First-principles data

LAK + Boltzmann transport with a constant relaxation time predicts that Ta3Ru5B2 [P4/mbm, No. 127] (relaxed using the r2SCAN functional) (remark: the same calculation in r2SCAN missed its lab check on Hall coefficients for a constant mean free path; so anisotropic that a polycrystal's value can lie far from the mean) has a weak-field ordinary Hall coefficient at 295 K with the magnetic field along the a axis of -8.51 ×10⁻¹⁰ m³/C, a 295 K low-field ordinary Hall coefficient (B along c, electrons negative, holes positive) of 25.5 ×10⁻¹⁰ m³/C and an ordinary ⟨RH⟩ (295 K, B → 0, orientation average) of 2.83 ×10⁻¹⁰ m³/C.

rev-vdW-DF2 predicts that freestanding monolayer 2H-WSe2 with NH at the Se site (remark: not checked against measurements) has a formation energy when neutral (from N2 gas, H2 gas and solid Se) of -0.32 eV.

RPBE predicts that Ru on Co's site at the prismatic ⟨a⟩ edge dislocation in Co [P63/mmc] (Burgers vector 1/3⟨11-20⟩, line along [0001], glide plane (1-100), one defect per 8.2 Å of line) has a shortest interatomic distance to Ru at the core of 2.5 Å, a q_Löwdin(Ru) at the dislocation core of -0.20 e, a Hirshfeld magnetic moment of Ru at the dislocation core of 1.05 μB, a lowest-energy site to core center distance of 1.4 Å and a percentage excess in Voronoi volume at its preferred site in the pristine core of 18.3 %.

r2SCAN predicts that LaIr2B2C [I4/mmm] (r2SCAN structure) has a Sharvin conductance per unit area through the (001) plane of 0.473 ×10¹⁵ S/m², a Sharvin conductance per unit area through the (100) plane of 0.646 ×10¹⁵ S/m², a Sharvin conductance per unit area through the (110) plane of 0.633 ×10¹⁵ S/m², a Sharvin conductance per unit area through the (101) plane of 0.624 ×10¹⁵ S/m² and a Sharvin conductance per unit area through the (111) plane of 0.625 ×10¹⁵ S/m².

PBE0-D3(BJ)//ωB97X-D3(BJ) gives gaseous Zn(NMe2) (name: (dimethylamido)zinc) (remark: not checked against measurements) a VIE of 7.40 eV, an adiabatic ionisation potential (AIP) of 7.14 eV, a vertical electron affinity (VEA) of 1.14 eV, an adiabatic electron affinity EA_ad of 1.35 eV and an anion vertical detachment energy of 1.53 eV.

r2SCAN gives an O atom (bonded to 3 Ga; 2.55 Å from the defect) at an O vacancy (charge +2; the missing O was bonded to 4 Ga; nearest metals Ga at 1.9 Å, Ga at 2.1 Å, Ga at 2.4 Å, Ga at 2.6 Å and Ga at 3.1 Å) in amorphous Ga2O3 (a-Ga2O3) (remark: not checked against measurements; a learned potential made the glass; without the cell's charged background, about 0.2 eV higher per unit of positive charge; with the core hole its sign may differ) an initial-state chemical shift of the O 1s binding energy from its mean in the defect-free film of 0.43 eV and a ΔEB(O 1s, initial state) with respect to the same site in the defect-free cell of 0.48 eV.

r2SCAN gives an O atom (of a hydroxyl; neighbours Ga at 1.99 Å (which has 4 O), Zn at 2.03 Å (4 O), Zn at 2.15 Å (4 O); H at 0.969 Å; 0.97 Å from the defect) at interstitial H (charge +1; as a hydroxyl; nearest metals Ga at 2.4 Å, Zn at 2.4 Å, Zn at 2.6 Å, Ga at 3.2 Å and Zn at 3.4 Å) in amorphous In-Ga-Zn oxide (In:Ga:Zn = 1:3:6) (remark: not checked against measurements; a learned potential made the glass; without the cell's charged background, about 0.2 eV higher per unit of positive charge; with the core hole its sign may differ) an initial-state chemical shift of the O 1s binding energy from its mean in the defect-free film of 1.23 eV and a ΔEB(O 1s, initial state) with respect to the same site in the defect-free cell of 1.40 eV.

r²SCAN + T-matrix and Boltzmann transport predicts that a N_i center in Si (q = +1, n_def = 1 × 10²⁰ cm⁻³, no scattering by free carriers) (remark: this method missed its lab check on dopants that give free carriers; rough, as an atom is too loosely held to be harmonic) has a relative lowering of the 300 K lattice thermal conductivity of 57 % and an increase in inverse thermal conductivity at 300 K of 8.0 m K/kW.

PBEsol on r²SCAN+rVV10 geometries gives a rutile cell of 8 TiO2 formula units with 2 Ti replaced with Sc and 1 O atom removed (coherent epitaxial (101) film on RuO2, most stable of the arrangements tested, P1 structure, in the ideal rutile frame) (remark: not checked against measurements) a mean Z*aa(O) of -2.82 e, an average Born dynamical charge of O along b of -2.71 e and an average dynamical effective charge of oxygen in the c direction of -3.12 e.

PBEsol predicts that Mo_2/α-cristobalite SiO2(101) with 4.9 single Si–OH groups per nm² (lowest-energy geometry found, no chemical reaction with the support) (remark: the same calculation in r2SCAN+rVV10 missed its lab check; rests on an intact structure that is metastable against reacting with the surface) has an island binding energy per atom with respect to well-separated adatoms (> 0 if bound) of 2.51 eV, an energy to remove one atom from the cluster as an isolated adatom of 5.01 eV, an E_f/atom, referenced to the bulk metal of 4.31 eV and an Eb = (E_slab + n E_atom − E_cluster/slab)/n of 2.81 eV.

r2SCAN gives the V_Sc–B complex in Al3Sc [Pm-3m, No. 221] (B adjacent to 4 Al and 1 Sc) (remark: not checked against measurements; a site further from the vacancy may bind it more) a binding energy of interstitial boron to the vacancy excluding ZPE (positive for attraction) of 0.01 eV and a binding energy Eb between the vacancy and the B interstitial (zero-point vibrations included, positive if binding is favourable) of 0.03 eV.

transition-state theory on HSE06-D3(BJ)//r²SCAN+rVV10 predicts that HfCl4 adsorbed on a full inhibitor layer of ethanol (bound by EtOH + OH* → C2H5O* + H2O; 5.9 per nm²), less one molecule per cell, on non-crystalline HfO2 with 6.7 surface OH groups per square nanometer (lateral cell area 1.19 nm², under 10 Pa of gas) (remark: not checked against measurements; it binds more strongly between the inhibitors; one patch of a glass that a learned potential made; rates may be too high at low temperature; with estimated vibrations) has a log10 of the equilibrium fractional coverage by the intact molecule at 250 °C, ignoring reactions of -5.6.

r2SCAN predicts that O_i-O_i in β-Si3N4 (net charge -2, at the N lattice position having 3 Si atoms 1.73 to 1.74 Å away) (remark: such values missed their lab check) has an initial-state N 1s core-level binding-energy shift relative to the perfect crystal (single atom 2.9 Å from the defect center, highest value among 3 inequivalent sites at that distance) of 0.03 eV, an initial-state N 1s core-level binding-energy shift relative to the perfect crystal (single atom 3.0 Å from the defect center, lower value of the 2 inequivalent sites at that distance) of -2.21 eV, an initial-state chemical shift of the nitrogen 1s binding energy, referenced to the perfect lattice, for the atom with the higher value of 2 distinct kinds lying 3.0 Å from the centre of the defect of -1.69 eV, an initial-state N 1s core-level binding-energy shift relative to the perfect crystal (single atom 3.1 Å from the defect center, lower value of the 2 inequivalent sites at that distance) of -1.42 eV, an initial-state chemical shift of the nitrogen 1s binding energy, referenced to the perfect lattice, for the atom with the higher value of 2 distinct kinds lying 3.1 Å from the centre of the defect of -1.30 eV and an initial-state Si 2p core-level binding energy shift relative to the pristine crystal for an atom 3.1 Å from the defect center of -1.06 eV.

r²SCAN on r²SCAN+rVV10 geometries predicts that the reaction Si-CH3 + H2S → Si-SH + CH4 of one molecule with one Si-CH3 bond in hydrogenated amorphous silicon carbonitride (SiCN:H) with 39% H (modelled as Si36N22C28H54) (mean over 3 typical bonds) (remark: the same calculation in r2SCAN+rVV10 missed its lab check on reaction energies; the glass is a bond-switching model) has a final-state energy relative to the free reactant molecule and pristine glass (by-product in the gas phase, negative if exoergic) of -0.80 eV.

r2SCAN predicts that an O atom (bonded to 2 In and 1 Ga at 1.84 to 2.16 Å) in a-In-Ga-O (cation ratio In:Ga = 3:1) (melt-quench model no. 3, without defects) (remark: such values missed their lab check; a learned potential made the glass) has a ¹⁷O QCC (C_Q) of 5.28 MHz and an asymmetry parameter of the nuclear quadrupole interaction of 0.55.

transition-state theory with Eckart tunneling on ωB97M-V//ωB97X-D3(BJ) gives the gas-phase reaction MoO2Br2 + Si(OH)(NH2)3 → MoO2(OSi(NH2)3)Br + HBr (second reactant: a molecular model of a silanol on nitride; surface modeled: silicon nitride) (remark: not checked against measurements; another of the model's groups binds in the highest saddle, which may lie too low) a base-10 logarithm of the limiting high-pressure rate constant k∞ in cm³ molecule⁻¹ s⁻¹ at 100 °C of -16.2, a base-10 logarithm of the limiting high-pressure rate constant k∞ in cm³ molecule⁻¹ s⁻¹ at 200 °C of -16.4, a base-10 logarithm of the limiting high-pressure rate constant k∞ in cm³ molecule⁻¹ s⁻¹ at 300 °C of -16.5 and a base-10 logarithm of the limiting high-pressure rate constant k∞ in cm³ molecule⁻¹ s⁻¹ at 400 °C of -16.6.